According to hybrid DFT (HSE06), KLiLu₂O₄ (R3m) (remark: without LO-TO splitting) has a maximum zone-center phonon frequency (no LO-TO splitting) of 709 cm^-1.

At the HSEsol level, Si₆AsH₃ (Cmc2₁) (remark: without LO-TO splitting) shows a maximum zone-center phonon frequency (no LO-TO splitting) of 2271 cm^-1.

According to r2SCANh, Cs2RbHf3Ge3SbO16 (Cm) (remark: without LO-TO splitting) has a maximum zone-center phonon frequency (no LO-TO splitting) of 884 cm^-1.

At the hybrid DFT (HSE06) level, Ca₂Mg₂(CN₂)N₂ (P6₃/mmc) (remark: without LO-TO splitting) shows a maximum zone-center phonon frequency (no LO-TO splitting) of 2285 cm^-1.

According to r2SCANh, ZnTiMoO₆ (P-42₁m) (remark: without LO-TO splitting) has a maximum zone-center phonon frequency (no LO-TO splitting) of 903 cm^-1.

According to r2SCAN0, Rb₃ReO₅ (P-1) (remark: without LO-TO splitting) has a maximum zone-center phonon frequency (no LO-TO splitting) of 928 cm^-1.

At the HSEsol level, HgGa₂P₃H₃Te (Cmc2₁) (remark: without LO-TO splitting) shows a maximum zone-center phonon frequency (no LO-TO splitting) of 2415 cm^-1.

According to DFT (r2SCAN), La₂MgO₄ (Pbam) (remark: without LO-TO splitting) has a maximum zone-center phonon frequency (no LO-TO splitting) of 602 cm^-1.

At the DFT (r2SCAN) level, AgTeO₃ (P2₁/m) (remark: without LO-TO splitting) shows a maximum zone-center phonon frequency (no LO-TO splitting) of 769 cm^-1.

At the DFT (r2SCAN) level, Zn₈Zr₇TiN₁₆ (Pm) (remark: without LO-TO splitting) shows a maximum zone-center phonon frequency (no LO-TO splitting) of 742 cm^-1.

According to DFT (r2SCAN), TiSnF6 (P1) (remark: without LO-TO splitting) has a maximum zone-center phonon frequency (no LO-TO splitting) of 680 cm^-1.

At the DFT (r2SCAN) level, CaAlO(BO3) (Ccc2) (remark: without LO-TO splitting) shows a maximum zone-center phonon frequency (no LO-TO splitting) of 1383 cm^-1.

At the DFT (r2SCAN) level, Ra₆Hf₅TiO₁₈ (C2/m) (remark: without LO-TO splitting) shows a maximum zone-center phonon frequency (no LO-TO splitting) of 760 cm^-1.

At the DFT (r2SCAN) level, Li₂Sc₂CO₂ (R-3m) (remark: without LO-TO splitting) shows a maximum zone-center phonon frequency (no LO-TO splitting) of 716 cm^-1.

According to r2SCAN+U, Na14Cu7Ti5Sn2O28 (C2/m) (remark: without LO-TO splitting) has a maximum zone-center phonon frequency (no LO-TO splitting) of 654 cm^-1.

At the r2SCAN+rVV10 level, Rb₂ZrAs₂ (P-4m2) (remark: without LO-TO splitting) shows a maximum zone-center phonon frequency (no LO-TO splitting) of 230 cm^-1.

At the DFT (r2SCAN) level, Hg3BeS4 (I-42m) (remark: without LO-TO splitting) shows a maximum zone-center phonon frequency (no LO-TO splitting) of 488 cm^-1.

According to DFT (r2SCAN), Sc2Si2O7 (P21/c) (remark: without LO-TO splitting) has a maximum zone-center phonon frequency (no LO-TO splitting) of 1209 cm^-1.

According to r2SCAN+U, Na8SrCaFe6(PO4)8 (P-1) (remark: without LO-TO splitting) has a maximum zone-center phonon frequency (no LO-TO splitting) of 1160 cm^-1.

According to r2SCAN+rVV10, MgGaAsTe (Pca2₁) (remark: without LO-TO splitting) has a maximum zone-center phonon frequency (no LO-TO splitting) of 293 cm^-1.

At the HSE06+D3 level, Sb₂OSeS (C2/m) (remark: without LO-TO splitting) shows a maximum zone-center phonon frequency (no LO-TO splitting) of 627 cm^-1.

According to r2SCAN+U, CuMo2O7 (P2/c) (remark: without LO-TO splitting) has a maximum zone-center phonon frequency (no LO-TO splitting) of 1002 cm^-1.

According to DFT (r2SCAN), Gd₂Hf₄O₁₁ (Cm) (remark: without LO-TO splitting) has a maximum zone-center phonon frequency (no LO-TO splitting) of 732 cm^-1.

At the DFT (r2SCAN) level, SrLa4Ti4O15 (P-3c1) (remark: without LO-TO splitting) shows a maximum zone-center phonon frequency (no LO-TO splitting) of 784 cm^-1.

According to DFT (r2SCAN), LaTiO2N (I212121) (remark: without LO-TO splitting) has a maximum zone-center phonon frequency (no LO-TO splitting) of 859 cm^-1.

At the DFT (r2SCAN) level, GeSiAs₂ (Cm) (remark: without LO-TO splitting) shows a maximum zone-center phonon frequency (no LO-TO splitting) of 428 cm^-1.

According to hybrid DFT (HSE06), Bi2MgTiO6 (P21/c) (remark: without LO-TO splitting) has a maximum zone-center phonon frequency (no LO-TO splitting) of 677 cm^-1.

According to DFT (r2SCAN), Cu2GaAlO4 (P-3m1) (remark: without LO-TO splitting) has a maximum zone-center phonon frequency (no LO-TO splitting) of 793 cm^-1.

According to DFT (r2SCAN), Zn₈(NH₂)₈ClF₇ (P1) (remark: without LO-TO splitting) has a maximum zone-center phonon frequency (no LO-TO splitting) of 3537 cm^-1.

According to r2SCAN+D4, HfO(SeO3) (C2/c) (remark: without LO-TO splitting) has a maximum zone-center phonon frequency (no LO-TO splitting) of 930 cm^-1.

At the r2SCAN0 level, Lu₈Zr₅O₂₂ (Amm2) (remark: without LO-TO splitting) shows a maximum zone-center phonon frequency (no LO-TO splitting) of 867 cm^-1.

According to r2SCAN+U, SrGdTiVO₆ (P2₁) (remark: without LO-TO splitting) has a maximum zone-center phonon frequency (no LO-TO splitting) of 759 cm^-1.